- 7.8 HCl nm⁻² on initially bare Si(111) with the (2×2) adatom–rest-atom reconstruction, removal of one surface atom as SiCl3(g), 1.53 nm² cell: RPBE//r²SCAN+rVV10 (remark: not checked against measurements; a rebuilt layer, which a real surface needn't reach; an upper bound) removal energy at the easiest site found, with any ligands taken from the surface 1.55 eV
- S/Au(100) with 5.9 S atoms nm⁻² adsorbed on the originally clean surface, removal of one surface atom as Au(g), 1.34 nm² cell: rev-vdW-DF2//r²SCAN+rVV10 (remark: not checked against measurements; a rebuilt layer, which a real surface needn't reach; an upper bound) removal energy at the easiest site found, with any ligands taken from the surface 3.77 eV
- anatase TiO2(001) following replacement of oxygen by chlorine on the bare surface, 7.0 O/nm² removed and 2 Cl added per O, removal of one surface atom as TiCl4(g), 1.28 nm² cell: RPBE//r²SCAN+rVV10 (remark: not checked against measurements; a rebuilt layer, which a real surface needn't reach; an upper bound; the starting surface has a lower form) removal energy at the easiest site found, with any ligands taken from the surface 0.88 eV
- Ge(100)-(2×1) passivated with one H per dimer atom, in which 1.6 H/nm² have been swapped for Br, removal of one surface atom as GeBr(g), 1.28 nm² cell: rev-vdW-DF2//r²SCAN+rVV10 (remark: not checked against measurements; an upper bound) removal energy at the easiest site found, with any ligands taken from the surface 4.47 eV
- β-Si3N4(0001) (6.0 NH2/nm², 6.0 NH/nm²) after uptake of 5.3 HF/nm², removal of one surface atom as SiF4(g), 1.50 nm² cell: rev-vdW-DF2//r²SCAN+rVV10 (remark: not checked against measurements; an upper bound) removal energy at the easiest site found, with any ligands taken from the surface 6.62 eV
- diamond(100)-(2×1), with one H on each dimer atom, after replacing 7.9 H per nm² by Br, removal of one surface atom as CBr2(g), 1.01 nm² cell: rev-vdW-DF2//r²SCAN+rVV10 (remark: not checked against measurements; an upper bound) removal energy at the easiest site found, with any ligands taken from the surface 8.30 eV
- amorphous HfO2 with 6.7 OH per nm², after adsorbing 0.8 HF per nm², removal of one surface atom as H2O(g), 1.20 nm² cell: RPBE//r²SCAN+rVV10 (remark: not checked against measurements; a rebuilt layer, which a real surface needn't reach; an upper bound; one patch of a glass that a learned potential made) removal energy at the easiest site found, with any ligands taken from the surface 0.71 eV
- Cl/Rh(100) with 0.9 Cl atoms nm⁻² adsorbed on the originally clean surface, removal of one surface atom as Rh(g), 1.15 nm² cell: r²SCAN+rVV10 (remark: not checked against measurements; an upper bound; its electronic state is in doubt) removal energy at the easiest site found, with any ligands taken from the surface 6.30 eV